| formula | system | theory | remark | out-of-plane IR intensity per cell [km/mol] |
|---|---|---|---|---|
| amorphous SiO2 with 4.1 OH per nm² | band of the antisymmetric C-H stretch of CH3 bonded to O (6 modes per cell) at the reacting site before the step O-H* + O-Hf(OMe)3* → (O)2Hf(OMe)2* + MeOH (earlier: Hf(OMe)4 monomer binds at O-H and loses OMe as MeOH), 1.5 nm² cell | rev-vdW-DF2 | not checked against measurements; one small patch, and a learned potential made the glass | 24 |